[r²SCAN+rVV10] rhombohedral AcRhH6 (R-3m, #166), Ni_Rh center, 1 in 4 (remark: doubtful: the moment doesn't fit the electron count, so bands are partly filled on this k-mesh): calculated largest energy gap near the Fermi level = 1.902 eV, calculated highest occupied to lowest unoccupied eigenvalue gap = 0.000 eV
[HSE06] orthorhombic Cs4Ag2PBi (Amm2, #38), neutral Bi_i center, 32-atom cell: calculated largest energy gap near the Fermi level = 0.680 eV, calculated highest occupied to lowest unoccupied eigenvalue gap = 0.000 eV
[MACE-MPA-0 (machine-learned potential)] tetragonal K2CdGeSe4 (I-42m, #121): average volume per atom = 29 Å^3/atom
[r²SCAN+rVV10] orthorhombic CoNi5Si6 (Pmm2, #25), neutral Ni_Co center, 48-atom cell, from the pure elements (remark: doubtful: it includes the strain energy of another functional's geometry): formation energy E_f = -0.2 eV